Simulation summary

Formula  Space group  Theory  Result
CdInBr$_3$  Pnma  HSE06  calculated band gap 2.67 eV
Si(NH)(O)–O–Si dimer terminated by H$_3$CO (left) and CCH (right) under +2% strain  -  PBE  strain and crowding energy 0.66 eV per dimer